Simulation summary

Formula; Space group; System; experiment; Method; Remark; Transverse wave speed cT in a polycrystalline solid [km s⁻¹]; Elastic Debye temperature θD [K]
Rb2AsGeH; P21/m; -; -; r²SCAN; -; 1.572; 171.4
CsAlSe2; C2/c; -; -; SOGGA; -; 1.373; 142.2
VCr; Imma; -; -; HSE03; -; 3.558; 519.1
ordered InAs0.5P0.5; Imma; -; -; PET-OMAD-S (machine-learned potential); -; 2.197; 262.9
Pb4SbBr5; C2/m; -; -; PBEsol; -; 1.119; 112.3
CrPt2Cu; P4/mmm; -; -; r²SCAN; -; 2.555; 353.6
PbTi4O9; C2; -; -; r²SCAN; -; 2.337; 327.3
Hf2ZnAl; Pmmm; -; -; GAM; -; 2.500; 313.4
wurtzite aluminium antimonide; P63mc; -; "AlSb (F-43m): transverse speed of sound 2.84 km/s; AlSb (zincblende, F-43m): Debye temperature 292 K (300 K)"; PET-OMat-S (machine-learned potential); -; 2.625; 278.5
SrRuFeO6; P-31m; -; -; MACE-MPA-0 (machine-learned potential); not the ground state; 2.159; 298.9
K2PdS2; Cmc21; -; -; PBEsol; -; 2.060; 237.1
Cd2Al2SiGeO8F2; C2; -; -; PBEsol; -; 3.193; 479.8
Mg2Ge2P3As; C2; -; -; PBEsol; -; 2.941; 346.4
CdHgZn2Te4; Aem2; ordering with Cm symmetry, 62% of pairs unlike; -; MACE-MPA-0+D3(BJ) (machine-learned potential); -; 1.580; 167.0
CoFe; P-3m1; -; -; PBEsol; -; 3.554; 531.7
Eu2ZnH6; P-3m1; -; -; PBEsol; -; 2.643; 401.5